First-principles data

AlCoFe (space group Cmmm) / r²SCAN / net moment 1.18 μB/atom
BiCrO12Sr3Tc3 (space group R3) / r2SCAN+U / density 6.83 g/cm³ / energy above competing phases 25 meV/atom
Cu2ScSnSe4 (space group Pm), no spin / r²SCAN / volume 22.5 Å³/atom
C6LaY2 (space group C2/m) / r²SCAN / density 4.80 g/cm³ / energy above competing phases 40 meV/atom / cohesive energy 6.77 eV/atom / states at Fermi level 0.28 per eV per atom
Si2O3Br2 (space group C2) / rev-vdW-DF2 / net moment 0.00 μB/atom
BaLaDyMgS5 (space group Cmc21) / GGA-PBE / energy of formation -2.00 eV/atom
K2NaSb (space group P6/mmm) / GGA-PBE / calculated least direct gap 0.48 eV
Gd2Ru6Zn11 (space group R-3m) / r²SCAN / density 9.14 g/cm³ / energy above competing phases 22 meV/atom / cohesive energy 3.47 eV/atom / states at Fermi level 0.63 per eV per atom
NiRh2O4 (space group Fd-3m) / r²SCAN / energy of formation -0.93 eV/atom
Ca4O26Te4Zr5 (space group C2) / r²SCAN / density 4.92 g/cm³ / cohesive energy 5.65 eV/atom
As2NaSi2 (space group C2/m) / r²SCAN / density 3.33 g/cm³ / cohesive energy 3.53 eV/atom
Ir4Rh3V (space group P4/mmm) / r²SCAN / bulk modulus 327 GPa
Cl6CrCsNb (space group Cc) / r2SCAN+U+rVV10 / density 2.96 g/cm³ / energy above competing phases 109 meV/atom
CsF3Sn (space group Pmmn) / rev-vdW-DF2 / calculated least direct gap 3.74 eV
AgH2Lu2 (space group I4/mmm) / r2SCAN+D3 / density 10.36 g/cm³ / energy above competing phases 3 meV/atom / states at Fermi level 0.40 per eV per atom
H8NbSc3 (space group Pm-3m) / r²SCAN / density 3.79 g/cm³ / energy above competing phases -29 meV/atom / cohesive energy 3.76 eV/atom / states at Fermi level 0.07 per eV per atom
H5LiO6Te (space group Pc) / r2SCAN+rVV10 / net moment 0.00 μB/atom
BaMgSi (space group Cmc2_1) / HSE / calculated least direct gap 0.58 eV
Gd2P4Y3 (space group C2/m) / r²SCAN / density 5.17 g/cm³ / energy above competing phases 23 meV/atom / cohesive energy 5.39 eV/atom / states at Fermi level 0.24 per eV per atom
CoNiBe2 (space group Fm-3m) / r²SCAN / energy of formation -0.35 eV/atom
O3TeZr2 (space group P4/nmm) / HSE / calculated band gap 1.47 eV
CCl6S (space group P-1) / r2SCAN+D4 / calculated band gap 2.47 eV
BiISe (space group Pnma) / rev-vdW-DF2 / density 6.97 g/cm³ / energy above competing phases -11 meV/atom; vs experiment: density 7.16 g/cm³ (298 K, X-ray)
ILu3O4 (space group R-3m) / r²SCAN / net moment 0.00 μB/atom
BrRe3S4 (space group P-1) / HSE / calculated band gap 1.86 eV; vs experiment: BrRe3S4 (phase not stated): band gap 1.7 eV (probable indirect transition, photocurrent action spectrum)
CsLiNpSSe2 (space group Cmcm) / r²SCAN / shear modulus 18.7 GPa / Young's modulus 46 GPa
AuCs2CuSe6 (space group C2) / r²SCAN / density 5.28 g/cm³ / energy above competing phases 38 meV/atom / cohesive energy 2.95 eV/atom
ClGeH3 (space group Cmc2_1) / r2SCAN+rVV10 / volume 15.6 Å³/atom
AsBiBr5Cl (space group P-1) / r2SCAN+D4 / net moment 0.00 μB/atom
Cl4NRe (space group I4) / r2SCAN+rVV10 / density 4.20 g/cm³ / energy above competing phases 108 meV/atom / cohesive energy 3.65 eV/atom
Cl3Cs2I3Th (space group R3) / r²SCAN / net moment 0.00 μB/atom
BaFe4O8Pb (space group P312) / r2SCAN+U / calculated band gap 3.26 eV